DFT results

Compound  Symmetry  System  Theory  Mean nearest-neighbor separation [angstrom]  Shortest center-to-vertex distance in the Cu coordination polyhedron [angstrom]  Longest Cu bond length in the first coordination shell [angstrom]
CdCu3SnSiO8  R3m  -3% biaxial strain in the (0001) plane, other dimensions held  PBEsol  1.838  1.909  2.224